Crystal	Case	Functional	Remark	Result
Si(110):H (1 H per top Si)	etch step (*Si)(*SiH)2Si(NH2) + HF(g) → (*Si)(*SiH)SiF(NH2) + *SiH2 (HF breaking the Si-Si chain bond), simulation box with 1.25 nm² in-plane area	HSE06-D3(BJ)//r²SCAN+rVV10	not checked against measurements	pre-reaction adsorption energy (negative = favorable) -0.51 eV; energy change on forming the product from the separated reactants 0.04 eV; reaction energy E_rxn of product formation at the best site located, referenced to infinitely separated reactants -0.01 eV
vacancy-compensated Nd-doped Pca2₁ ZrO₂, Nd on 6.25% of cation sites and vacancies on 1.56% of O sites	(001)-oriented film at +2% epitaxial strain, biaxial, one Zr₃₀Nd₂O₆₃ special quasirandom structure, uniform switching through the t-phase	r²SCAN+rVV10	the band's highest image may be no saddle; the tetragonal structure is distorted; 4f levels left out	transition-state volume per cation 35.59 Å^3; calculated VBM–CBM gap (at the transition state) 3.84 eV
unmodified tungsten (110)	ordered monolayer of the carboxylic acid C12H22O2 (R-COOH → RCOO* + ½ H2, R = undec-10-enyl), areal density 4.04 nm⁻², 2-molecule supercell	BEEF-vdW on rev-vdW-DF2 geometries	this kind of calculation missed its lab check; such changes were mostly too negative; a carboxylate has bent over, and binds through its carbon too	overlayer-induced change in work function ΔW -1.22 eV
a-In-W-O (In:W = 14:1) containing an H_i defect	156-atom model no. 4	DFT (r2SCAN)	a learned potential made the glass; the activation energy is too high, to judge by measurements on In-Ga-Zn oxides	long-range Em from the lowest-energy site in the +1 charge state 1.20 eV